{"formula": "amorphous 1:3:6 indium-gallium-zinc oxide", "case": "In atom (neighbours O at 2.15, 2.18, 2.18, 2.18, 2.27 and 2.42 Å; nearest metal Zn at 3.14 Å; 2.69 Å from the defect) at interstitial H (charge +1; as a hydroxyl; nearest metals Zn at 2.5 Å, Zn at 2.7 Å, In at 2.7 Å, Zn at 2.7 Å and Ga at 2.8 Å)", "xc": "r²SCAN ΔSCF", "remark": "not checked against measurements; a learned potential made the glass; includes a lasting rearrangement of the glass; without the cell's charged background, about 0.2 eV higher per unit of positive charge", "In 3d XPS binding energy shift vs. the mean over In atoms in the defect-free film [eV]": 0.70}
{"formula": "TiF2 adsorbed on Si/Ti-terminated C54-TiSi2(131) (axes a < b < c)", "xc": "rev-vdW-DF2", "remark": "this method missed its lab check", "formation energy relative to Ti(s), HF(g) and H2(g) [eV]": -5.19}
{"formula": "slab model of the antipolar orthorhombic Pbca ZrO2 (210) surface (free-standing, 5 cation layers)", "case": "indexed on a 10.1 × 5.3 × 5.1 Å cell, bare", "xc": "r²SCAN+rVV10", "remark": "not checked against measurements", "average M–O_2c bond length at the lower-vacuum-level surface [Å]": 2.00, "average net charge from Bader partitioning for oxygen bonded to 2 cations at the surface with the lower vacuum energy level [e]": -1.25, "average M–O_3c bond length at the lower-vacuum-level surface [Å]": 2.12, "average net charge from Bader partitioning for oxygen bonded to 3 cations at the surface with the lower vacuum energy level [e]": -1.32}
{"formula": "delta-ZrH2", "sg": "Fm-3m, No. 225", "case": "r2SCAN structure", "xc": "HSE06 + Boltzmann transport with a constant mean free path", "remark": "not checked against measurements; the lattice has imaginary phonons at 295 K in one or more functionals", "transverse Lorentz-force magnetoresistance Δρ/ρ (mean over three axes, B × MFP = 100 T nm) [%]": 0.44, "transverse Lorentz-force magnetoresistance Δρ/ρ (mean over three axes, B × MFP = 1000 T nm) [%]": 24, "longitudinal orbital MR (three-axis average, field × mean free path = 100 T nm) [%]": 0.29, "longitudinal orbital MR (three-axis average, field × mean free path = 1000 T nm) [%]": 10}
{"formula": "reaction CCHCHO* + O* → CCHCO* + OH* on the Ru(0001) surface", "xc": "optB88-vdW//rev-vdW-DF2", "remark": "the same calculation in rev-vdW-DF2 missed its lab check", "activation energy relative to the separately adsorbed reactants [eV]": 1.82}
{"formula": "scission of SiHCl2* into SiCl2* and H* on the (011) face of IrSi terminated by Si (axes b < a < c)", "xc": "harmonic transition-state theory on RPBE//rev-vdW-DF2", "remark": "a lower path, on which other bonds change too, may exist", "log10(kf/s⁻¹) at 200 °C": 8.7, "log10(kf/s⁻¹) at 300 °C": 9.5, "log10(kf/s⁻¹) at 400 °C": 10.1, "lg(k_rev/s⁻¹) at 300 °C, site-normalised, unit coverages": 6.9}
{"formula": "nitrogen incorporated in place of oxygen in the amorphous Ga2O3 network", "case": "at an O site originally bonded to Ga at 1.83 Å, Ga at 1.91 Å, Ga at 1.92 Å", "xc": "HSE06", "remark": "a learned potential made the glass; not checked against measurements, and a related check on crystals missed; one site in one model", "V_O filling energy per ½N2 (charge 0 vacant, -1 occupied, εF at the CBM, negative if energy is released) [eV]": -1.10, "V_O filling energy per ½N2 (charge +2 vacant, -1 occupied, εF at the CBM, negative if energy is released) [eV]": -2.46}
{"formula": "otherwise Cl-covered Ge(001)-2×1", "case": "reaction AsH3(g) → AsH2* + H* (dissociative adsorption) at the two atoms of one dimer (bare Ge and bare Ge), 2.56 nm² cell", "xc": "transition-state theory on RPBE//r²SCAN+rVV10", "remark": "r2SCAN+rVV10 missed its lab check on barriers", "base-10 logarithm of the per-site rate (s⁻¹, per free site) of barrier crossing from the gas at 1 Torr and 300 °C": -0.9, "base-10 logarithm of the per-site rate (s⁻¹, per free site) of barrier crossing from the gas at 1 Torr and 400 °C": -0.4, "base-10 logarithm of the per-site rate (s⁻¹, per free site) of barrier crossing from the gas at 1 Torr and 500 °C": -0.1, "log k (base 10, s⁻¹) referenced to the adsorbed state, T = 300 °C": 5.7, "log k (base 10, s⁻¹) referenced to the adsorbed state, T = 400 °C": 6.8, "log k (base 10, s⁻¹) referenced to the adsorbed state, T = 500 °C": 7.5}
{"formula": "free-standing Hf0.5Zr0.5O2 slab (parent phase: polar orthorhombic Pca21, orientation: (001), cation layers: 6)", "case": "polar axis c, Hf and Zr in alternate planes, with 2 × (O replaced by 2 F) on each face per 26 Å² cell, faces named by its polarization as cut", "xc": "r²SCAN+rVV10", "remark": "not checked against measurements; the film left that phase as it relaxed, and what it became depends on the search", "average bond length of 2-fold coordinated F at the positive polar surface [Å]": 2.11, "mean net Bader charge of F coordinated to 2 metal atoms at the positive polar face [e]": -0.74, "average bond length of 3-fold coordinated O at the positive polar surface [Å]": 2.07, "mean net Bader charge of O coordinated to 3 metal atoms at the positive polar face [e]": -1.29}
{"formula": "gaseous isoprene", "case": "name: 2-methyl-1,3-butadiene", "xc": "binary-encounter-Bethe (BEB) theory on Hartree-Fock orbitals with an ωB97M-V threshold", "maximum of the total ionization cross section σ_ion(E) for electron collisions [Å²]": 12.1}
{"formula": "α-cristobalite SiO2(101) with single silanols (one OH per surface Si) at 4.9 per nm²", "case": "reaction O-HfBr3* + H → O-HfBr2* + HBr (ligand's removal by a hydrogen atom; following O-H* + HfBr4 → O-HfBr3* + HBr; the grafted Hf is bonded to one O and one OH of the surface), 1.63 nm² cell", "xc": "transition-state theory on HSE06-D3(BJ)//r²SCAN+rVV10", "remark": "not checked against measurements; a lower path may exist; the products lie above the transition state", "base-10 logarithm of the per-site rate (s⁻¹, per free site) of barrier crossing from the gas at 1 Torr and 100 °C": -3.9, "base-10 logarithm of the per-site rate (s⁻¹, per free site) of barrier crossing from the gas at 1 Torr and 200 °C": -2.1, "base-10 logarithm of the per-site rate (s⁻¹, per free site) of barrier crossing from the gas at 1 Torr and 300 °C": -0.8, "base-10 logarithm of the per-site rate (s⁻¹, per free site) of barrier crossing from the gas at 1 Torr and 400 °C": 0.0}
{"formula": "substitutional Ti at the Al site in amorphous Al2O3 between two Mo(110) electrodes", "case": "2.6 Å from the electrode's outer plane at interface 1, at a site bonded to 4 O, 8.9×10¹³ per cm²", "xc": "LAK", "remark": "one site in one model; another form of the defect shifts it differently; only its sign was checked against measurements", "shift in electron barrier height (positive if the EWF increases) [eV]": -0.13}
{"formula": "HCO adsorbed on Si-terminated CoSi2(111)", "xc": "rev-vdW-DF2", "smallest bond length between C of the adsorbate and Co of the surface [Å]": 1.86, "smallest bond length between C of the adsorbate and Si of the surface [Å]": 2.37, "smallest bond length between O of the adsorbate and Si of the surface [Å]": 1.80, "internal C-H bond length of the adsorbate [Å]": 1.11, "internal C-O bond length of the adsorbate [Å]": 1.32}
{"formula": "InGaZnO4 in a low-density amorphous state at 5.53 g/cm³", "case": "O atom (bonded to 2 In and 1 Ga; 3.96 Å from the defect) at an O vacancy (charge 0; the missing O was bonded to 2 In and 2 Zn; nearest metals In at 1.6 Å, In at 1.9 Å, Zn at 2.4 Å, Zn at 3.1 Å and Ga at 3.6 Å)", "xc": "HSE06 on r²SCAN geometries", "remark": "such values missed their lab check; a learned potential made the glass", "oxygen-17 quadrupolar coupling C_Q [MHz]": 6.32}
{"formula": "bare Co(0001)", "case": "ordered monolayer of the amine C4H11N (R-NH2 → RNH2*, R = butyl), 5.44 molecules per nm², 2 per cell", "xc": "optB88-vdW on rev-vdW-DF2 geometries", "remark": "not checked against measurements; uncertain by about 0.2 μB", "adsorption-induced change in the spin magnetic moment of the ferromagnetic slab [μB per molecule]": -0.2}
{"formula": "Al0.67Sc0.33N, layered hexagonal, buckling suppressed by constraint, Y dopant on 8.33% of cation sites", "case": "clamped to the wurtzite phase's (0001) plane at +3% biaxial strain, one quasi-random Al28Sc16Y4N48 cell", "xc": "r²SCAN+rVV10", "remark": "the same calculation in HSE06 missed its lab check", "calculated energy gap (counting any defect levels) [eV]": 1.5}
{"formula": "clean Pt(111) single-crystal surface", "case": "ordered monolayer of the thiol C8H18S (R-SH → RS* + ½ H2, R = octyl), 3.75 molecules per nm², 1 per cell", "xc": "BEEF-vdW on rev-vdW-DF2 geometries", "remark": "this kind of calculation missed its lab check; such changes were mostly too negative", "work function change upon coating [eV]": -1.94}
{"formula": "gaseous RhCl3", "case": "name: rhodium trichloride", "xc": "r²SCAN-D4//ωB97X-D3(BJ)", "remark": "not checked against measurements; a ground state's spin is unsure", "IE_v [eV]": 9.66, "adiabatic ionisation energy [eV]": 9.42, "vertical electron affinity EA_v [eV]": 2.89, "EA_ad [eV]": 3.94}
{"formula": "AlMe3/Si(110):H with one H on every top Si atom", "case": "coverage 0.80 per nm², intact", "xc": "CCSD(T)-corrected RPA+rSE//r²SCAN+rVV10", "remark": "not checked against measurements; counts from the monomer, though the vapour can be largely dimers", "ΔE_ads (negative means binding) [eV]": -0.41}
{"formula": "N on O's site with added H near the interface of amorphous Al2O3 on bixbyite In2O3(001)", "case": "7.2 Å into the bixbyite In2O3 from interface 1", "xc": "HISS", "remark": "one site in one model; not checked against measurements", "binding energy of H relative to a free H atom (positive if bound), charge state 0 before and after binding [eV]": 4.32, "binding energy with respect to free atomic hydrogen for a mid-gap Fermi level in bixbyite-type In2O3 (positive means favourable) [eV]": 3.72, "H binding energy Eb (free-atom reference, positive if bound, EF at the bixbyite In2O3 CBM) [eV]": 3.31}
{"formula": "non-crystalline In-Ga oxide of metal composition In:Ga = 1:5", "case": "O atom (bonded to 1 In and 2 Ga; 2.96 Å from the defect) at interstitial H (charge -1; as H on metal; nearest metals Ga at 1.6 Å, In at 2.5 Å, Ga at 3.0 Å, Ga at 3.2 Å and Ga at 3.5 Å)", "xc": "r²SCAN", "remark": "not checked against measurements; a learned potential made the glass; usually not the lowest form at this charge; without the cell's charged background, about 0.2 eV higher per unit of positive charge; with the core hole its sign may differ", "ΔEB(O 1s, initial state) with respect to the pristine-film O average [eV]": -0.42, "O 1s BE shift (initial state only, same atom, defective minus pristine) [eV]": -0.06}
{"formula": "dissociation of adsorbed SiF2 into adsorbed SiF and F on O-precovered Mo(110) (10.7 O atoms per nm²)", "case": "1.12 nm² cell", "xc": "RPBE//rev-vdW-DF2", "remark": "the layer rearranges into a higher form than its reference, and a lower one may exist; the layer has a lower arrangement that the search missed", "reaction barrier measured from the adsorbed reactant [eV]": 0.94}
{"formula": "Al", "sg": "Fm-3m, No. 225", "case": "isolated [110] wire in vacuum, 1.47 nm in diameter,, 30 atoms per repeat", "xc": "r²SCAN", "average bond length change upon relaxation from the ideal cut [%]": -0.3, "maximum transverse internuclear separation d_max in the wire [Å]": 13.8}
{"formula": "gas-phase reaction AlMeCl2(thf) → AlMeCl2 + THF", "case": "thf: tetrahydrofuran", "xc": "a collision-limit estimate on ωB97M(2)//PBE0-D3(BJ)", "remark": "not checked against measurements", "upper-bound log10 k(p→∞) at 200 °C, with k in s⁻¹": 4.2, "upper-bound log10 k(p→∞) at 300 °C, with k in s⁻¹": 6.7, "upper-bound log10 k(p→∞) at 400 °C, with k in s⁻¹": 8.5}